DFT results

Formula; Space group; Functional; Result
hexagonal Ba3Rh2MoO9 (barium rhodium molybdenum oxide); P6_3/mmc, no. 194; r2SCAN meta-GGA; "average Bader volume of Ba 21.6 Å^3; average Bader volume of Rh 11.4 Å^3; average Bader volume of Mo 8.5 Å^3; average Bader volume of O 11.9 Å^3"
TmCuSn; P63/mmc; r2SCAN meta-GGA; "average Bader volume of Tm 16.5 Å^3; average Bader volume of Cu 17.8 Å^3; average Bader volume of Sn 28.4 Å^3"
YbRuRhGe2; I-4m2; r2SCAN meta-GGA; "average Bader volume of Yb 16.0 Å^3; average Bader volume of Ru 19.0 Å^3; average Bader volume of Rh 19.0 Å^3; average Bader volume of Ge 17.0 Å^3"
monoclinic Y2CoSb (yttrium cobalt antimonide); P2_1/m, no. 11; r2SCAN meta-GGA; "average Bader volume of Y 17.5 Å^3; average Bader volume of Co 26.4 Å^3; average Bader volume of Sb 35.9 Å^3"
trigonal Bi4GeSe7; P-3m1, no. 164; r²SCAN+rVV10; "average Bader volume of Bi 24.1 Å^3; average Bader volume of Ge 18.5 Å^3; average Bader volume of Se 31.4 Å^3"
trigonal AuSnNb2S4 (gold tin niobium sulfide); P-3m1, no. 164; r2SCAN meta-GGA; "average Bader volume of Au 23.3 Å^3; average Bader volume of Sn 27.6 Å^3; average Bader volume of Nb 13.1 Å^3; average Bader volume of S 20.7 Å^3"
hexagonal Sr-Y-Ga compound SrY2Ga6; P6/mmm, no. 191; r2SCAN meta-GGA; "average Bader volume of Sr 18.6 Å^3; average Bader volume of Y 17.8 Å^3; average Bader volume of Ga 24.3 Å^3"
cubic Ba-Ca compound BaCa3; Fm-3m, no. 225; r2SCAN meta-GGA; "average Bader volume of Ba 43.4 Å^3; average Bader volume of Ca 48.8 Å^3"
orthorhombic Y-Zn-Ga compound YZnGa2; Cmcm, no. 63; r2SCAN meta-GGA; "average Bader volume of Y 16.2 Å^3; average Bader volume of Zn 17.4 Å^3; average Bader volume of Ga 20.7 Å^3"
trigonal Sr2PoBr2; P-3m1, no. 164; r²SCAN+rVV10; "average Bader volume of Sr 20.5 Å^3; average Bader volume of Po 57.5 Å^3; average Bader volume of Br 39.1 Å^3"
L12 Pt3Sn; Pm-3m, no. 221; r2SCAN meta-GGA; "average Bader volume of Pt 17.2 Å^3; average Bader volume of Sn 13.5 Å^3"
CsBe2P3O10; C2/c; r2SCAN meta-GGA; "average Bader volume of Cs 36.2 Å^3; average Bader volume of Be 1.4 Å^3; average Bader volume of P 2.8 Å^3; average Bader volume of O 16.9 Å^3"
ScTiAs2; R-3m; r2SCAN meta-GGA; "average Bader volume of Sc 10.9 Å^3; average Bader volume of Ti 10.6 Å^3; average Bader volume of As 26.8 Å^3"
tetragonal Ca-Mg-Ag compound Ca2MgAg; P4/mmm, no. 123; r2SCAN meta-GGA; "average Bader volume of Ca 16.7 Å^3; average Bader volume of Mg 40.0 Å^3; average Bader volume of Ag 38.9 Å^3"
monoclinic C12H12N2O4; Cc, no. 9; r²SCAN+rVV10; "average Bader volume of C 9.0 Å^3; average Bader volume of H 5.0 Å^3; average Bader volume of O 17.5 Å^3; average Bader volume of N 13.3 Å^3"
CuSc5Se4; I4/m; r2SCAN meta-GGA; "average Bader volume of Cu 27.7 Å^3; average Bader volume of Sc 11.6 Å^3; average Bader volume of Se 29.0 Å^3"
monoclinic CaPbGeO5; C2/c, no. 15; r2SCAN meta-GGA; "average Bader volume of Ca 12.6 Å^3; average Bader volume of Pb 13.5 Å^3; average Bader volume of Ge 8.1 Å^3; average Bader volume of O 15.0 Å^3"
orthorhombic Sc2Pt4Si3 (scandium platinum silicide); Cmce, no. 64; r2SCAN meta-GGA; "average Bader volume of Sc 10.6 Å^3; average Bader volume of Pt 22.0 Å^3; average Bader volume of Si 10.8 Å^3"
tetragonal SrNi4Ge4 (strontium nickel germanide); I4/m, no. 87; r2SCAN meta-GGA; "average Bader volume of Sr 20.0 Å^3; average Bader volume of Ni 15.5 Å^3; average Bader volume of Ge 16.7 Å^3"
tetragonal Y-Rh-Pt compound Y8RhPt5; I-4, no. 82; r2SCAN meta-GGA; "average Bader volume of Y 15.9 Å^3; average Bader volume of Rh 32.2 Å^3; average Bader volume of Pt 33.8 Å^3"
tetragonal nickel trialuminide; P4_2/n, no. 86; r2SCAN meta-GGA; "average Bader volume of Ni 27.5 Å^3; average Bader volume of Al 9.7 Å^3"
rhombohedral La-Y-Mg-Au compound LaY2MgAu4; R-3m, no. 166; r2SCAN meta-GGA; "average Bader volume of La 22.5 Å^3; average Bader volume of Y 15.7 Å^3; average Bader volume of Mg 6.7 Å^3; average Bader volume of Au 31.2 Å^3"
orthorhombic V12Sn3Ge (vanadium tin germanide); Pmmm, no. 47; r2SCAN meta-GGA; "average Bader volume of V 12.7 Å^3; average Bader volume of Sn 22.4 Å^3; average Bader volume of Ge 18.7 Å^3"
trigonal Ba3AlSb2O9; P-3m1, no. 164; r2SCAN meta-GGA; "average Bader volume of Ba 20.9 Å^3; average Bader volume of Al 3.5 Å^3; average Bader volume of Sb 10.1 Å^3; average Bader volume of O 12.9 Å^3"
triclinic C24H24O2S6; P-1, no. 2; r²SCAN+rVV10; "average Bader volume of C 9.4 Å^3; average Bader volume of H 6.9 Å^3; average Bader volume of O 20.2 Å^3; average Bader volume of S 25.0 Å^3"
rhombohedral Rb4TlAc3O8 (rubidium thallium actinium oxide); R-3m, no. 166; r2SCAN meta-GGA; "average Bader volume of Rb 25.5 Å^3; average Bader volume of Tl 19.2 Å^3; average Bader volume of Ac 22.4 Å^3; average Bader volume of O 17.1 Å^3"
trigonal YMgGaGe2 (yttrium magnesium gallium germanide); P3m1, no. 156; r2SCAN meta-GGA; "average Bader volume of Y 16.6 Å^3; average Bader volume of Mg 6.4 Å^3; average Bader volume of Ga 20.9 Å^3; average Bader volume of Ge 32.4 Å^3"
tetragonal Zr-Ir-Sn compound ZrIr4Sn6; I-42m, no. 121; r2SCAN meta-GGA; "average Bader volume of Zr 16.9 Å^3; average Bader volume of Ir 23.0 Å^3; average Bader volume of Sn 20.5 Å^3"
orthorhombic Ba-In-Bi compound Ba3In8Bi3; Immm, no. 71; r²SCAN+rVV10; "average Bader volume of Ba 29.3 Å^3; average Bader volume of In 30.0 Å^3; average Bader volume of Bi 36.2 Å^3"
Ti3Ni2In3; P-62m; r2SCAN meta-GGA; "average Bader volume of Ti 11.4 Å^3; average Bader volume of Ni 17.2 Å^3; average Bader volume of In 21.7 Å^3"
triclinic CdSn2F6·6H2O; P-1, no. 2; r²SCAN+rVV10; "average Bader volume of Cd 14.8 Å^3; average Bader volume of Sn 25.4 Å^3; average Bader volume of O 19.0 Å^3; average Bader volume of H 1.6 Å^3; average Bader volume of F 16.2 Å^3"
orthorhombic Gd-Y-Cu-In compound GdY2Cu3In3; Amm2, no. 38; r2SCAN meta-GGA; "average Bader volume of Gd 18.8 Å^3; average Bader volume of Y 16.5 Å^3; average Bader volume of Cu 20.8 Å^3; average Bader volume of In 25.1 Å^3"